DFT results

Formula & Case & Theory & Remark & Gibbs energy ΔG of transition state 2 (transfer of hydrogen) relative to the infinitely separated reactants at 25 °C [kJ mol⁻¹] \\
\hline
aqueous cleavage of the Si-O bond of SiF-O at a corner of the cube Si8O12, whose other corners bear H (a cluster model of SiO2) by water & model with 3 extra explicit waters, reacting associatively in pure water & LC-ωPBE-D3(BJ)/SMD//B3LYP-D4 & this method missed its lab check; in ωB97M-V/SMD it lies below a neighboring minimum, so is no barrier from that side & 22.0 \\